r²SCAN+rVV10//rev-vdW-DF2 run on dissociation step *COH → *OH + *C on the (100) facet of HfN terminated by both Hf and N (remark: not checked against measurements) finished: reaction energy (each species adsorbed separately) = -2.04 eV
ωB97M-V/SMD//B3LYP-D4 with 12 explicit outer waters run on water-solvated [Ba(HO2)(OH)(H2O)5] complex, capped trigonal prismatic, singlet, ligand bound by 1 OH, protonated at coordinated O; ligand, in any protonation state: peroxide (remark: a species may have a lower form) finished: total intrinsic atomic orbital charge on the outer waters = -0.08 e
rev-vdW-DF2 run on ZrSSe on HfSe2 with the Se plane at the interface (Se-Zr-S upward), sliding from AbC AcB to AbC BaC stacking, bottom-up stacking notation, uppercase anions, strained into a commensurate 1×1 cell (remark: not checked against measurements) finished: lattice constant = 3.723 Å, change in the electrostatic potential step (vacuum above minus below) = -177.0 mV, switchable 2D polarization (half the magnitude of the change in the vertical dipole per area) = 0.783 pC/m
PBEsol on r²SCAN geometries run on MoN (molybdenum mononitride) (Pnma), migration of the Nb interstitial, axes b < c < a (remark: not checked against measurements; the perfect host can distort, which makes this less sure) finished: migration barrier (along [010]) = 2.69 eV, migration barrier (in all three dimensions) = 2.79 eV, solution energy at the highest saddle (against bulk Nb) = 9.82 eV, energy of the true interstitial above the lowest form, where it takes a host atom's site = 1.65 eV, migration barrier as a true interstitial, never resting on a host atom's site = 1.89 eV
harmonic transition-state theory on RPBE//rev-vdW-DF2 run on reaction AlH2(dmap)* → AlH2* + dmap* on Al/Cu-terminated θ-CuAl2(101), dmap: 1-dimethylamino-2-propoxide (remark: a bond is so stretched that an adsorbate may be little more than its pieces; the barrier may be far too high, as the path may not begin at the reactant's lowest pose; DFT didn't follow the whole path) finished: log10 of the forward rate constant in s⁻¹ (200 °C) = 2.6, log10 of the forward rate constant in s⁻¹ (300 °C) = 4.4, log10 of the forward rate constant in s⁻¹ (400 °C) = 5.7
r2SCAN run on interstitial H in amorphous SnO2, 156-atom sample no. 3 (remark: a learned potential made the glass; the activation energy is too high, to judge by measurements on In-Ga-Zn oxides) finished: long-range migration barrier from the deepest site (charge +1) = 1.21 eV
transition-state theory with Eckart tunneling on ωB97M-V//ωB97X-D3(BJ) run on gas-phase reaction Mo(cyclo[CH2CHCHCHCHCHCH])(CO)2 + Si(NH2)(OSiH3)3 → MoH(NHSi(OSiH3)3)(cyclo[CH2CHCHCHCHCHCH])(CO)2, second reactant: a molecular model of an amino group on oxide; surface modeled: silicon oxynitride (remark: not checked against measurements) finished: log10 of the reaction probability per collision (100 °C, high-pressure limit) = -9.8, log10 of the reaction probability per collision (200 °C, high-pressure limit) = -9.5, log10 of the reaction probability per collision (300 °C, high-pressure limit) = -9.2, log10 of the reaction probability per collision (400 °C, high-pressure limit) = -9.0
r2SCAN run on a-In–Ga–Zn–O with cation ratio In:Ga:Zn = 3:1:2, In atom (bonded to 4 O and 1 H; to 5 O without the defect; 1.75 Å from the defect) at interstitial H (charge -1; as H on metal; nearest metals Zn at 1.7 Å, In at 1.8 Å, In at 2.8 Å, In at 2.8 Å and Ga at 3.4 Å) (remark: such values missed their lab check, which had only other elements; a learned potential made the glass; usually not the lowest form at this charge) finished: quadrupole coupling C_Q of ¹¹⁵In = -290 MHz, field-gradient asymmetry η = 0.81
RPBE-D3(0) on r²SCAN+rVV10 geometries run on single Se atom on free-standing 1L h-BN with a four-atom vacancy of one N plus its three first neighbours, translocation transition state (remark: bonds of the sheet break open; the top is no saddle, but the path's highest minimum) finished: net spin moment = 0.00 μB, size of the largest atomic moment that opposes the main one (in its PAW sphere) = 0.35 μB, size of the largest atomic moment (in its PAW sphere) = 0.46 μB
ωB97M-V//ωB97X-D3(BJ) run on gas-phase dissociative electron attachment e⁻ + Si(OMe)3(dmae) → Si(OMe)3 + dmae⁻, dmae: 2-dimethylaminoethoxo (remark: not checked against measurements) finished: thermochemical threshold energy at 0 K = 3.68 eV
HSE06 on r²SCAN+rVV10 geometries run on free-standing (110) slab of tetragonal (P42/nmc) ZrO2 with 6 cation layers, top and bottom surfaces each with 1 NH3 added per 26 Å², Miller indices of the 3.6 × 3.6 × 5.2 Å cell (remark: not checked against measurements; the bare film is only metastable; it may have no barrier to the lower form; only metastable) finished: energy change from the bare film (per NH3 taken up, negative if favorable) = -0.922 eV
unimolecular rate theory on CCSD(T)//PBE0-D3(BJ) run on gaseous HfCpCl3, 10 Pa in 100 Pa N2 (remark: the same calculation in ωB97M-V missed its lab check on main-group rates) finished: log10 of an upper bound on the total one-step unimolecular decomposition rate in s⁻¹ (100 °C) = -41.9, log10 of an upper bound on the total one-step unimolecular decomposition rate in s⁻¹ (200 °C) = -29.0, log10 of an upper bound on the total one-step unimolecular decomposition rate in s⁻¹ (300 °C) = -20.6, log10 of an upper bound on the total one-step unimolecular decomposition rate in s⁻¹ (400 °C) = -14.7